Calculated properties

Compound	Case	Method	Result
second transition state in the aqueous oxidation of the Ge-Si bond of GeH2(SiH3)-SiH3 (a cluster model of SiGe) by H2O2 with NH3	3 further explicit waters, etchant at 1 mol/L, its parts already together, multistep oxidation; at this point: Ge-Si breaks	ωB97M-V/SMD//B3LYP-D4	Ge-Si Wiberg bond order (bond to the leaving group) 0.31; intrinsic atomic orbital charge on the central Ge -0.33 e; intrinsic atomic orbital charge on the leaving Si 0.87 e
the fourth transition state in the aqueous oxidation of the Ge-Si bond of Ge(SiH3)(OH)2-SiH3 (a cluster model of SiGe) by HO2⁻	3 further explicit waters, etchant at 1 mol/L, multistep oxidation; at this point: Ge-O forms and O-O breaks	ωB97M-V/SMD//B3LYP-D4	Ge-Si Wiberg bond order (bond to the leaving group) 0.24; intrinsic atomic orbital charge on the central Ge 0.55 e; intrinsic atomic orbital charge on the leaving Si 0.91 e; Ge-O Wiberg bond order (forming bond) 0.15
first intermediate on the reaction path for Ge–Si cleavage by HF$_2$⁻(aq) in SiGe modeled as the GeHF$_2$-SiH$_3$ cluster	3 further explicit waters, etchant at 1 mol/L, associative path; at this point: adduct	ωB97M-V/SMD//B3LYP-D4	Ge-Si Wiberg bond order (bond to the leaving group) 0.94; intrinsic atomic orbital charge on the central Ge 1.12 e; intrinsic atomic orbital charge on the leaving Si 0.41 e
the first intermediate in the aqueous oxidation of the Ge-Si bond of Ge(SiH3)2(OH)-SiH3 (a cluster model of SiGe) by HO2⁻	3 further explicit waters, etchant at 1 mol/L, multistep oxidation; at this point: with the bond whole	ωB97M-V/SMD//B3LYP-D4	Ge-Si Wiberg bond order (bond to the leaving group) 0.89; intrinsic atomic orbital charge on the central Ge 0.24 e; intrinsic atomic orbital charge on the leaving Si 0.59 e
2nd TS of Ge-Si scission in SiGe wet etching (etchant HF, water solvent, cluster model GeH(SiH$_3$)F-SiH$_3$)	3 further explicit waters, etchant at 1 mol/L, associative path; at this point: Ge-Si breaks and H transfer	ωB97M-V/SMD//B3LYP-D4	Ge-Si Wiberg bond order (bond to the leaving group) 0.09; intrinsic atomic orbital charge on the central Ge 1.09 e; intrinsic atomic orbital charge on the leaving Si -0.12 e
first intermediate in the aqueous oxidation of the Ge-Si bond of Ge(SiH3)(OH)2-SiH3 (a cluster model of SiGe) by H2O2 with NH3	3 further explicit waters, etchant at 1 mol/L, its parts already together, multistep oxidation; at this point: with the bond whole	ωB97M-V/SMD//B3LYP-D4	Ge-Si Wiberg bond order (bond to the leaving group) 0.47; intrinsic atomic orbital charge on the central Ge 0.55 e; intrinsic atomic orbital charge on the leaving Si 0.81 e
the first transition state in the aqueous cleavage of the Ge-Si bond of Ge(SiH3)(OH)2-SiH3 (a cluster model of SiGe) by water	3 further explicit waters, in pure water, associative path; at this point: Ge-O forms and 2 H transfers	ωB97M-V/SMD//B3LYP-D4	Ge-Si Wiberg bond order (bond to the leaving group) 0.94; intrinsic atomic orbital charge on the central Ge 0.85 e; intrinsic atomic orbital charge on the leaving Si 0.42 e; Ge-O Wiberg bond order (forming bond) 0.24
first TS on the Ge–Si cleavage pathway for F⁻ attack on the SiGe model cluster Ge(SiH$_3$)(OH)$_2$-SiH$_3$ in aqueous solution	6 further explicit waters, etchant at 1 mol/L, direct path with no adduct; at this point: Ge-F forms and Ge-Si breaks	ωB97M-V/SMD//B3LYP-D4	Ge-Si Wiberg bond order (bond to the leaving group) 0.08; intrinsic atomic orbital charge on the central Ge 1.34 e; intrinsic atomic orbital charge on the leaving Si -0.28 e; Ge-F Wiberg bond order (forming bond) 0.58
second transition state in the aqueous oxidation of the Ge-Si bond of Ge(SiH3)(OH)2-SiH3 (a cluster model of SiGe) by H2O2 with HF	3 further explicit waters, etchant at 1 mol/L, its parts already together, multistep oxidation; at this point: Si-F forms and Ge-F breaks	ωB97M-V/SMD//B3LYP-D4	Ge-Si Wiberg bond order (bond to the leaving group) 0.94; intrinsic atomic orbital charge on the central Ge 0.82 e; intrinsic atomic orbital charge on the leaving Si 0.53 e
the first transition state in the aqueous oxidation of the Ge-Si bond of Ge(SiH3)(OH)2-SiH3 (a cluster model of SiGe) by H2O2 with H3O⁺	3 further explicit waters, etchant at 1 mol/L, its parts already together, multistep oxidation; at this point: Si-O forms and 2 H transfers	ωB97M-V/SMD//B3LYP-D4	Ge-Si Wiberg bond order (bond to the leaving group) 0.87; intrinsic atomic orbital charge on the central Ge 0.75 e; intrinsic atomic orbital charge on the leaving Si 0.62 e
transition state 1 in the aqueous-phase Ge–Si scission of the SiGe model cluster GeH(OH)$_2$-SiH$_3$ by HF	3 further explicit waters, etchant at 1 mol/L, associative path; at this point: Ge-F forms and 2 H transfers	ωB97M-V/SMD//B3LYP-D4	Ge-Si Wiberg bond order (bond to the leaving group) 0.94; intrinsic atomic orbital charge on the central Ge 1.02 e; intrinsic atomic orbital charge on the leaving Si 0.42 e; Ge-F Wiberg bond order (forming bond) 0.16
first intermediate in the aqueous oxidation of the Ge-Si bond of Ge(SiH3)(OH)2-SiH3 (a cluster model of SiGe) by peracetic acid	3 further explicit waters, etchant at 1 mol/L, multistep oxidation; at this point: adduct	ωB97M-V/SMD//B3LYP-D4	Ge-Si Wiberg bond order (bond to the leaving group) 0.93; intrinsic atomic orbital charge on the central Ge 0.80 e; intrinsic atomic orbital charge on the leaving Si 0.45 e